At the r2SCAN level, Mg3ScS4 (I4/mmm) shows a mean Bader charge on magnesium atoms of 1.71 e, a mean Bader charge on scandium atoms of 1.63 e and a mean Bader charge on sulfur atoms of -1.69 e.
At the HSE06 level, C$_{14}$H$_{40}$N$_6$O$_{16}$ (P-1, no. 2) shows a computed band gap of 5.17 eV.
At the r2SCAN level, Sc3MnCo8 (R3m) shows a density of 6.85 g/cm3.
According to r2SCAN+rVV10, CsRbK2I4 (P2/m) has a mean Bader charge on cesium atoms of 0.80 e, a mean Bader charge on rubidium atoms of 0.83 e, a mean Bader charge on potassium atoms of 0.83 e and a mean Bader charge on iodine atoms of -0.82 e.
According to HSE06, Li$_5$Mn$_3$O$_8$ (P1, no. 1) has a computed E$_g$ (direct) of 2.80 eV.
According to r2SCAN, Rb$_3$ReF$_8$ (P6$_3$mc, no. 186) has a site-resolved magnetic moment (Re) of 0.97 μ_B.
At the r2SCAN+rVV10 level, NaReBr$_6$ (C2/m, no. 12) shows a closest Re–Br contact distance of 2.45 Å and a closest Na–Br contact distance of 2.86 Å.
According to r2SCAN, ordered Ta$_{0.75}$Nb$_{0.25}$Mn (Pmmm, no. 47) has a (ρλ)_max (worst transport axis) of 16.0 ×10⁻¹⁶ Ω m².